DFT results

r²SCAN gives a Ga atom (neighbours O at 1.88, 1.90 and 1.92 Å; H at 1.58 Å; nearest metal In at 3.05 Å; 1.58 Å from the defect) at an O vacancy holding one H (charge +1; as H on metal; the missing O was bonded to 2 Ga and 1 Zn; nearest metals Ga at 1.8 Å, Ga at 2.1 Å, Zn at 2.7 Å, In at 3.6 Å and In at 3.9 Å) in low-density a-InGaZnO4 (ρ = 5.24 g/cm³) (remark: such values missed their lab check; a learned potential made the glass) a ⁷¹Ga quadrupolar coupling constant C_Q of -23.6 MHz and a quadrupolar asymmetry parameter η_Q of 0.82.